First-principles data

Q: What does r2SCAN+rVV10 give for the reaction C3H8(g) → CH(CH3)2* + H* (dissociative adsorption; CH(CH3)2 goes to the In adatom and H to the In rest atom) at an adatom and the nearest rest atom (bare In and bare In) on clean InN(0001)-2×2 with In adatoms (1.30 nm² cell) (remark: this method missed its lab check on barriers; the path was followed in a higher electronic state)?
A: The relative energy of the transition state (zero = separated reactants) is 1.36 eV and the activation energy of the reverse reaction is 1.45 eV.

Q: What does r2SCAN+rVV10 give for the reaction O-H* + MgCp2 → O-Mg(C5H5)* + CpH (first ligand exchange) on anatase TiO2(001) surface hydroxylated with 4.7 singly coordinated (terminal) OH per nm² (in-plane supercell area 1.28 nm²) (remark: this method missed its lab check on barriers; charge probably enters the slab's conduction band, so it's sensitive to the k-mesh and method)?
A: The relative energy of the transition state (zero = separated reactants) is -0.49 eV and the activation energy of the reverse reaction starting from the adsorbed products is 0.59 eV.

Q: What does r2SCAN+rVV10 give for the reaction Si-Si + HCl → Si-Cl + H-Si of one molecule with one Si-Si bond in Si52N56H16 model of Si-rich a-SiN:H with 13% hydrogen content (at one 2.43 Å bond picked for a low transition state, with the attacked Si bonded to 1 H, 2 N and 1 Si, and the leaving Si to 3 N and 1 Si at angles of 91°, 98° and 145° to the bond) (remark: barely checked against measurements; the glass is a bond-switching model; probably about 0.2 eV too low, to judge by coupled cluster on molecules)?
A: The saddle-point energy (isolated molecule + pristine glass taken as zero) is 0.78 eV and the barrier height from the molecule's lowest-energy configuration adjacent to the bond is 1.24 eV.

Task: estimate the rev-vdW-DF2 on r2SCAN+rVV10 geometries result for the reaction Si-O + CH3OH → Si-OCH3 + H-O of one molecule with one Si-O bond in low-k organosilicate glass (SiCOH) with a 1:1 CH3:Si ratio (Si22C22O33H66 supercell) (one bond chosen for product stability, 1.63 Å long, coordination 4 O at the attacked Si and 2 Si at the leaving O, angle at that O 128°) (remark: barely checked against measurements; the glass is a bond-switching model; probably about 0.2 eV too low, to judge by coupled cluster on molecules).
Answer: saddle-point energy (isolated molecule + pristine glass taken as zero) 1.73 eV and barrier height from the molecule's lowest-energy configuration adjacent to the bond 1.67 eV